First-principles data

Calculations on an O vacancy near the interface of Hf0.5Zr0.5O2/SiO2 on Si(001) (2.1 Å into the amorphous SiO2 from interface 2, the first interface of SiO2 with Hf0.5Zr0.5O2, at a site bonded to 2 Si) with r²SCAN (remark: one site in one model; one charge is only metastable; includes a wider rearrangement of the stack; the same calculation in HSE06 missed its lab check) yield a transition level above valence band of Si (+2/0) of -0.49 eV.
With HISS, we obtain for a Si vacancy defect near the (001) Si/Si4O5N2 interface (2.1 Å into the Si from interface 1, at a site bonded to 4 Si) (remark: one site in one model; a nearby site is lower; a lower state of another sort isn't counted; a broken-symmetry spin state; the same calculation in HSE06 missed its lab check) a transition level above valence band of Si (+1/0) of 0.47 eV and a transition level above valence band of Si (0/-1) of 1.14 eV.
Calculations on near-interfacial V_O (H added) in HfO2/Si(001) (in amorphous HfO2, 1.1 Å from interface 1, where the upper (001) face of Si meets HfO2) with r²SCAN (remark: one site in one model; a metastable level in HSE06; includes a wider rearrangement of the stack; its depth differs with its charge; the same calculation in HSE06 missed its lab check) yield a transition level above valence band of Si (0/-1) of 0.39 eV.
Calculations on N on Si's site near the interface of SiO2 on Si(001) (model 2) (d_int = 3.1 Å (in Si, from interface #1)) with r²SCAN (remark: one site in one model; one charge is only metastable; the same calculation in HSE06 missed its lab check) yield a transition level above valence band of Si (+1/0) of -0.28 eV.